We ran PBEsol+DMFT on rhombohedral hafnium titanium vanadium nitride (HfTiV2N4) [R3m] and found that its maximum dynamically screened moment of a d shell in the paramagnetic state is 0.836 μB, its largest instantaneous d-shell moment m_inst is 1.935 μB and its quasiparticle mass enhancement is 1.885.
We ran PBEsol+DMFT on the (1 1 0) facet of orthorhombic FeIrCo4 intermetallic [Pmmm] (4.1 Å thin film) (remark: not the ground state) and found that its maximum dynamically screened moment of a d shell in the paramagnetic state is 2.284 μB and its largest instantaneous d-shell moment m_inst is 2.647 μB.
When rhombohedral Al8Mn5 is calculated with PBEsol+DMFT, the maximum dynamically screened moment of a d shell in the paramagnetic state is 2.338 μB and the largest instantaneous d-shell moment m_inst is 2.862 μB.
When hexagonal niobium iron arsenide (Nb6FeAs2) [P-62m] is calculated with PBEsol+DMFT, the maximum dynamically screened moment of a d shell in the paramagnetic state is 0.201 μB, the largest instantaneous d-shell moment m_inst is 1.785 μB and the quasiparticle mass enhancement is 1.148.